Calculated properties

In2O3:Cl (Ia-3, [Cl] = 4.8×10²⁰ cm⁻³, 1.04% of O sites), periodically repeated neutral dopants, lattice constants fixed at the undoped r2SCAN values, no SOC | LAK on r²SCAN geometries (remark: not checked against measurements) | number of free electrons per dopant atom: 1
GaAlAs2 (space group P-4m2) in which Si replaces 6.25% of the Al atoms (6.8×10²⁰ cm⁻³), long-range-ordered alloy, regularly spaced neutral dopants, constrained to the pristine r2SCAN cell, no SO coupling | HSE06 on r²SCAN geometries (remark: not checked against measurements) | number of free electrons per dopant atom: 1 | calculated E_g (undoped host): 1.825 eV
W-substituted R3m InGaZnO4 (In-site fraction 4%, dopant density 4.9×10²⁰ cm⁻³), separate Ga and Zn layers, neutral dopants (periodic supercell), pristine r2SCAN lattice, site symmetry 3m, spin-orbit coupling excluded | TASK on r²SCAN geometries (remark: not checked against measurements; one dopant per cell can't show mixed charge states; dopant states pin the Fermi level, so the carrier count is an estimate) | number of free electrons per dopant atom: 0.31
α-Ga2O3 (R-3c) with Sn on 6.25% of the Ga sites (2.6×10²¹ cm⁻³), periodic array of neutral dopants, at the undoped r2SCAN lattice, no spin-orbit coupling | HSE06 on r²SCAN geometries (remark: not checked against measurements) | number of free electrons per dopant atom: 1 | calculated E_g (undoped host): 4.616 eV